First-principles data

[r2SCAN on HSE06 geometries] HfO2 (Pca2_1), Ta–Y defect pair (Ta_Hf–Y_Hf), charge +1, spin 1/2, about C1 symmetry, nucleus: O with 3 Hf at 2.09 to 2.17 Å and 1 Y at 3.04 Å, 2.7 Å from the atom with the most spin (remark: the electron may be partly the host's own): quadrupole coupling eQVzz/h of ¹⁷O = 0.93 MHz, net spin on the atom (in its Voronoi cell) = 0.065 electrons
[hybrid DFT (HSE06)] Si dangling bond backed by two O and one Si near the SiO2/Si(110) interface, 1.4 Å into the amorphous SiO2 from interface 1, total charge -1, reaction: Si-H → bare Si + H in a nearby bond (remark: one path at one site in one model; the bonds that change differ from those named; this method missed its lab check): energy of the transition state relative to the neutral passivated site alone and an electron at the conduction edge of Si = 3.47 eV
[RPBE] Ni at the coincidence interface of Rh(111) with Ta-terminated WC-type TaN(0001), one solute atom per 1.00 nm², matched at 16:13 surface cells, rotated by 13.9°, TaN strained by 1.5% and 1.5% (remark: the same calculation in r2SCAN missed its lab check; an idealized interface, with no sites tried inside the TaN; the conductor would break within itself first): Rice-Wang change in the work of separation per solute atom (negative if embrittling) (solute on the Rh fracture surface) = 0.09 eV
[PBEsol on r2SCAN+rVV10 geometries] isolated slab with 6 metal-atom layers built from bulk antipolar Pbca ZrO2 in the (001) orientation, indexed on a 10.1 × 5.3 × 5.1 Å cell, bare, doped with 2 N for O and 1 O vacancy per 53 Å² cell, dopants in the second cation layer (remark: the same calculation in r2SCAN+rVV10 missed its lab check; includes a lasting rearrangement of the host; includes a move of the O vacancy to the surface; the doped film is only metastable with the dopants in the middle; includes a rearrangement of a face with the dopants in the middle): segregation energy from the film's middle (negative if favorable) = -0.426 eV per N
[RPBE//rev-vdW-DF2] CH3NCH adsorbed on Al/Cu-terminated η2-CuAl (001) (b < c < a axis convention) (remark: the same calculation in rev-vdW-DF2 missed its lab check): formation energy (against CH4(g), NH3(g) and H2(g)) = 2.45 eV
[r2SCAN+rVV10] bilayer of GaSe-type Ga2SSe (S-Ga-Ga-Se from the bottom) on GaS in AbbA BaaB stacking, stacking sequence read from the bottom up, capital letters denote anions, lattice-matched by strain (remark: not checked against measurements): interlayer spacing between the facing atomic planes = 3.200 Å, electrostatic potential step (vacuum above minus below) = 214.1 mV, interlayer shear mode of rigid layers = 15.2 cm-1, interlayer breathing mode of rigid layers = 29.4 cm-1, electron transfer from the lower layer to the upper = -0.01 ×10¹² cm⁻²
[hybrid DFT (HSE06)] AsGa, S interstitial defect, most stable configuration on the diffusion path (remark: the same calculation in r2SCAN missed its lab check): relaxation volume (charge 0) = 23.1 Å³
[r2SCAN+rVV10] polar orthorhombic (Pca21) HfO2 with Y on 12.5% of the cation sites, Ti on 6.25% of the cation sites and compensating vacancies on 3.12% of the O sites, stress-free, one quasi-random Hf26Y4Ti2O62 cell, uniform polarization reversal with oxygen crossing the cation planes, through Pbcm (remark: not checked against measurements; the polar phase is strongly distorted): switching barrier = 157.0 meV per formula unit, energy of the reversed state relative to the start, with the dopants left in place = 37.8 meV per formula unit, spontaneous polarization (half the charge switched along c) = 70.7 μC/cm²
[PBEsol on rescaled r2SCAN geometries] CMo2 (Pbcn), S_i migration, at the energy minimum S displaces one C atom and sits on its lattice site (remark: not checked against measurements; the lowest interstitial has a host atom off its site, which may take a high barrier to reach; in the undisturbed crystal it would dissolve less, bind to vacancies more strongly and perhaps move faster; reaching this path from the most stable site may cost more): migration barrier for diffusion along [001] (without zero-point energy) = 1.29 eV, migration barrier for diffusion along [001] (with zero-point energy from r2SCAN) = 1.27 eV
[LAK on r2SCAN geometries] amorphous In-Ga-Zn oxide (In:Ga:Zn = 5:1:6), O atom (bonded to 1 In, 1 Ga and 1 Zn; 2.89 Å from the defect) (the lower in coupling of 2 such) at an O vacancy (charge 0; the missing O was bonded to 4 Zn; nearest metals Zn at 1.6 Å, Zn at 1.6 Å, Zn at 1.7 Å, Zn at 2.1 Å and Ga at 3.5 Å) (remark: such values missed their lab check; a learned potential made the glass): quadrupole coupling C_Q of ¹⁷O = 3.65 MHz
[binary-encounter-Bethe (BEB) theory on G0W0 levels//ωB97X-D3(BJ)] gaseous CoMe2, name: dimethylcobalt (remark: not checked against measurements): electron-impact ionization rate coefficient (Maxwellian electrons, kT = 2 eV) = 3.2e-16 m³/s, electron-impact ionization rate coefficient (Maxwellian electrons, kT = 3 eV) = 2.3e-15 m³/s, electron-impact ionization rate coefficient (Maxwellian electrons, kT = 5 eV) = 1.4e-14 m³/s, electron-impact ionization rate coefficient (Maxwellian electrons, kT = 10 eV) = 7.1e-14 m³/s
[PBEsol on HSE06 geometries] HfO4Zr (Pc), Ga–vacancy defect pair (Ga_Hf–V_O), polar orthorhombic phase, Hf and Zr in alternate (001) planes, charge -2, spin 1/2, on the O site with 2 Hf and 1 Zr at a mean 2.11 Å, about C1 symmetry, nucleus: Zr with 7 O at 2.05 to 2.30 Å, with the most spin (remark: hardly checked against measurements for such a metal; much of the isotropic part may be the PAW potential's error; the isotropic part is numerically unsure by about 3 MHz; the orbital term is left out, and may be large; the isotropic part lacks core polarization): isotropic ⁹¹Zr hyperfine coupling a = 26.9 MHz
[r2SCAN+rVV10] clean Ge(100)-p(2×2) surface with asymmetric dimers, surface Ge atom (bonded to 3 Ge, and to C of the adsorbate; 0.5 Å below the adsorbate-free surface's top heavy atom) beside intact adsorbed acetone, areal coverage of 0.78 per square nanometer: shortest bond length Ge-Ge = 2.44 Å, longest bond length Ge-Ge = 2.45 Å, bond length Ge-C (to the adsorbate) = 2.09 Å
[r2SCAN+rVV10] SiHCl3 on an unpassivated rutile SnO2(110) surface, coverage 0.78 per nm², reacted: split into SiCl3 (on O) and H (on O), 1 Si-H bond opened (remark: not checked against measurements; electrons probably enter the slab's conduction band, so it's sensitive to the cell and method; depends on the slab's thickness; other products may be lower): reactive adsorption energy from the gas (negative if exothermic) = -3.36 eV
[DFT (r2SCAN)] a-InGaZnO (In:Ga:Zn = 3:1:1), Ga atom (neighbours O at 1.83, 1.84, 1.92 and 2.01 Å; H at 1.79 Å; nearest metal Ga at 2.99 Å; 1.79 Å from the defect) at an O vacancy with one H 2.1 Å away (charge -1; as H on metal; the missing O was bonded to 1 In and 3 Zn; the metals nearest to the vacant site are Zn at 1.6 Å, Zn at 1.9 Å, In at 2.0 Å, Zn at 2.7 Å and Zn at 3.3 Å) (remark: not checked against measurements; a learned potential made the glass; it may ionize in a larger cell; metals trap two of the electrons, and in HSE06 such forms are almost never as stable as charge +1; without the cell's charged background, about 0.2 eV higher per unit of positive charge; with the core hole its sign may differ): initial-state Ga 1s binding-energy shift (relative to its element's mean in the defect-free film) = -0.05 eV, initial-state Ga 1s binding-energy shift (relative to the same atom without the defect) = -0.17 eV
[r2SCAN ΔSCF on HSE06 geometries] all-amorphous HfO2-on-In2O3 stack, In atom (bonded to 5 O at 2.08 to 2.18 Å; 2.5 Å from the defect's centre; 1.3 Å into the amorphous In2O3 from the interface) at an O vacancy with 2 N in place of 2 O beside it (charge +6; 1.3 Å into the amorphous In2O3 from the interface) in a stack (remark: atoms' shifts narrowly missed their lab check; one small model of the interface; includes a wider rearrangement of the stack; an unsure alignment; atoms move off their sites): core-level In 3d binding-energy shift (relative to the mean line inside the amorphous In2O3 without the defect) = 0.33 eV
[RPBE//rev-vdW-DF2] SiH3 adsorbed on the Rh(211) surface precovered with 5.6 × 10^14 Cl atoms/cm², lateral cell area: 1.07 nm² (remark: the same calculation in rev-vdW-DF2 missed its lab check on clean surfaces; an adsorbed state may be short-lived): formation energy (against SiH4(g) and H2(g)) = -1.11 eV
[hybrid DFT (HSE06)] La,Cl-codoped t-ZrO2 (P42/nmc) with 6.25% La on the cation sublattice and 3.12% Cl on the anion sublattice, stress-free, Zr30La2O62Cl2 SQS supercell, one configuration (remark: the same calculation in r2SCAN+rVV10 missed its lab check; the tetragonal cell is distorted, and is tetragonal only on average): mean static permittivity (at fixed strain) = 33.2, lowest principal static permittivity (at fixed strain) = 23.2, middle principal static permittivity (at fixed strain) = 31.8, highest principal static permittivity (at fixed strain) = 44.7
[HSE06-D3(BJ)//r2SCAN+rVV10] ZnF2 surface with (110) orientation, reaction Zn(PMe3)2* + 2 F* → Zn vacancy + ZnF2(PMe3)2(g) at a top Zn atom (originally bonded to 5 F), A = 1.65 nm² per surface cell (remark: not checked against measurements; a state may be metastable): desorption energy of the etch product = 3.56 eV
[r2SCAN+rVV10] Nb adatom on bare MgO(100): distance to the nearest O atom (at the easiest hop's saddle) = 2.55 Å, height above the clean surface's outermost atom (at the easiest hop's saddle) = 2.20 Å, Bader charge (at the easiest hop's saddle) = -0.03 e, magnitude of its Hirshfeld spin moment (at the easiest hop's saddle) = 4.28 μB
[G0W0@ωB97X-D3(BJ)//ωB97X-D3(BJ)] gaseous toluene: binding energy of occupied level 1 (counted from the highest, with levels of like energy grouped) = 8.9 eV, binding energy of occupied level 2 (counted from the highest, with levels of like energy grouped) = 9.2 eV, binding energy of occupied level 3 (counted from the highest, with levels of like energy grouped) = 12.1 eV, binding energy of occupied level 4 (counted from the highest, with levels of like energy grouped) = 12.3 eV, binding energy of occupied level 5 (counted from the highest, with levels of like energy grouped) = 13.6 eV, binding energy of occupied level 6 (counted from the highest, with levels of like energy grouped) = 14.0 eV
[r2SCAN+rVV10] short-circuited TiN(111)/ZrO2(001)/TiN(111) capacitor with a polar Pca2_1 film and Ti-terminated electrodes, 8 cation planes thick, rock-salt TiN strained to fit the film, abrupt single-domain model, polarization counted from cubic fluorite, with 1/2 N added for each outermost cation at its top interface, polarized toward the top interface (remark: not checked against measurements): out-of-plane polarization in the film's middle as a share of the bulk's = 90 %
[r2SCAN on HSE06 geometries] AlN, Mg–S defect pair (Mg_Al–S_N), charge +1, spin 1/2, about Cs symmetry, nucleus: Al with 4 N at 1.86 to 1.96 Å, 1.96 Å from the atom with the most spin: quadrupole coupling eQVzz/h of ²⁷Al = 9.75 MHz, net spin on the atom (in its Voronoi cell) = 0.001 electrons
[harmonic transition-state theory on r2SCAN+rVV10//rev-vdW-DF2] reaction Si3H8* → SiH3SiH2SiH2* + H* on Si-terminated IrSi(011) (axes b < a < c) precovered with 2.5 CH2CHCH2 per nm², lateral cell area: 1.57 nm² (remark: the same calculation in rev-vdW-DF2 missed its lab check on clean surfaces' barriers; the layer rearranges into a higher form than its reference, and a lower one may exist; an adsorbate has partly split; an adsorbed state may be short-lived; the saddle has no imaginary mode on a rigid slab; the saddle is mainly another motion than the bond's breaking): log10 of the backward rate constant in s⁻¹ (300 °C, per site at unit coverages) = -5.8